Formula, Symmetry, Case, Method, Remark, Surface energy per unit area [J/m2], measured
trigonal cobalt nickel silicide (Co₂NiSi₆), P3̄m1, "(101̄0)-oriented surface, 6.5 Å thin film", GGA-PBE, doubtful: it includes the strain energy of another functional's geometry, 1.90, -
AgBiS, Pnma, "(010) surface, 4.4 Å film", PET-OMat-S (machine-learned potential), -, 0.21, -
tetragonal lanthanum rhodium silicide (LaRhSi₃), I4mm, "(100)-oriented surface, 10.6 Å thin film", GGA-PBE, doubtful: it includes the strain energy of another functional's geometry, 1.11, -
tetragonal Ba₃ZnP₂S, P4/mmm, "(110)-oriented surface, 16.5 Å thin film", GGA-PBEsol, doubtful: it includes the strain energy of another functional's geometry, 0.45, -
zinc-blende CdS, -, "(110)-oriented surface, 10.3 Å thin film", PET-MAD-S 1.6 (machine-learned potential), -, 0.46, -
trigonal ordered Hg₀.₅Zn₀.₅Te, P3m1, "(112̄0)-oriented surface, 4.5 Å thin film", SevenNet-l3i5 (machine-learned potential), -, 0.07, -
hexagonal Be, P6₃/mmc, "(112̄0)-oriented surface, 10.2 Å thin film", r²SCAN, doubtful: it includes the strain energy of another functional's geometry, 2.16, "Be (hcp, P63/mmc): mean surface energy = 1 J/m²"
orthorhombic Fe₂N, -, "(001)-oriented surface, 4.7 Å thin film", PET-OMat-S (machine-learned potential), -, 1.48, -
tetragonal strontium hafnium titanium oxide (Sr₂HfTiO₆), I4/m, "(100)-oriented surface, 11.3 Å thin film", GGA-PBEsol, doubtful: it includes the strain energy of another functional's geometry, 1.16, -
trigonal hafnium titanium carbide (Hf₂TiC₃), P3̄m1, "(101̄0)-oriented surface, 11.2 Å thin film", PET-MAD-S 1.6 (machine-learned potential), -, 4.06, -
CuPt-ordered InP₀.₅As₀.₅, R3m, "(112̄0)-oriented surface, 6.3 Å thin film", r²SCAN, -, 0.68, -
tetragonal PtNiGeSi, P4mm, "(110)-oriented surface, 9.5 Å thin film", GGA-PBE, doubtful: it includes the strain energy of another functional's geometry, 0.50, -
ScAlN2, P4/mmm, "(110) surface, 12.8 Å film", LDA, -, 1.27, -
monoclinic Fe₂Ni₃ intermetallic, C2/m, "(100)-oriented surface, 3.5 Å thin film", EAM (force field), -, 1.76, -
YRu2P2, I4/mmm, "(100) surface, 8.0 Å film", GGA-PBEsol, -, 2.15, -
trigonal In₂AlSb₂As, P3m1, "(112̄0)-oriented surface, 4.4 Å thin film", r2SCAN+rVV10, doubtful: it includes the strain energy of another functional's geometry, 0.52, -